Calculated properties

[r2SCAN meta-GGA] MgHf3Rh4 [R-3m]: bare plasma frequency ωpl = 4.98 eV, Fermi-surface rms average of vF = 4.68 ×10⁵ m/s, ρ·λ = 9.93 ×10⁻¹⁶ Ω m², smallest principal plasma frequency = 4.86 eV, maximum plasma frequency = 5.04 eV, resistivity–mean free path product along the best axis = 9.88 ×10⁻¹⁶ Ω m²
[r2SCAN meta-GGA] ScOsB2 [Pnma]: bare plasma frequency ωpl = 2.03 eV, Fermi-surface rms average of vF = 2.36 ×10⁵ m/s, ρ·λ = 30.6 ×10⁻¹⁶ Ω m², smallest principal plasma frequency = 1.92 eV, maximum plasma frequency = 2.18 eV, resistivity–mean free path product along the best axis = 27.1 ×10⁻¹⁶ Ω m²
[r2SCAN meta-GGA] La2Pd6Sb [C2/m]: bare plasma frequency ωpl = 2.92 eV, Fermi-surface rms average of vF = 2.86 ×10⁵ m/s, ρ·λ = 19.3 ×10⁻¹⁶ Ω m², smallest principal plasma frequency = 2.61 eV, maximum plasma frequency = 3.25 eV, resistivity–mean free path product along the best axis = 15.3 ×10⁻¹⁶ Ω m²
[r2SCAN meta-GGA] MnPd5In4 [P4/mmm]: bare plasma frequency ωpl = 6.54 eV, Fermi-surface rms average of vF = 8.89 ×10⁵ m/s, ρ·λ = 10.7 ×10⁻¹⁶ Ω m², smallest principal plasma frequency = 5.91 eV, maximum plasma frequency = 6.83 eV, resistivity–mean free path product along the best axis = 9.66 ×10⁻¹⁶ Ω m²
[r2SCAN meta-GGA] LaPdSi3 [I4mm]: bare plasma frequency ωpl = 4.70 eV, Fermi-surface rms average of vF = 7.81 ×10⁵ m/s, ρ·λ = 18.7 ×10⁻¹⁶ Ω m², smallest principal plasma frequency = 2.53 eV, maximum plasma frequency = 5.47 eV, resistivity–mean free path product along the best axis = 14.4 ×10⁻¹⁶ Ω m²
[r2SCAN meta-GGA] Sc2Ta [C2/m]: bare plasma frequency ωpl = 2.31 eV, Fermi-surface rms average of vF = 2.34 ×10⁵ m/s, ρ·λ = 22.4 ×10⁻¹⁶ Ω m², smallest principal plasma frequency = 1.83 eV, maximum plasma frequency = 2.97 eV, resistivity–mean free path product along the best axis = 14.6 ×10⁻¹⁶ Ω m²
[r2SCAN meta-GGA] Ca3ZrTa3N8 [R-3m]: bare plasma frequency ωpl = 3.12 eV, Fermi-surface rms average of vF = 5.67 ×10⁵ m/s, ρ·λ = 28.7 ×10⁻¹⁶ Ω m², smallest principal plasma frequency = 2.88 eV, maximum plasma frequency = 3.24 eV, resistivity–mean free path product along the best axis = 27.2 ×10⁻¹⁶ Ω m²
[r2SCAN+rVV10] PdAu2Bi4 [R-3m]: bare plasma frequency ωpl = 6.15 eV, Fermi-surface rms average of vF = 9.30 ×10⁵ m/s, ρ·λ = 13.0 ×10⁻¹⁶ Ω m², smallest principal plasma frequency = 5.93 eV, maximum plasma frequency = 6.57 eV, resistivity–mean free path product along the best axis = 11.3 ×10⁻¹⁶ Ω m²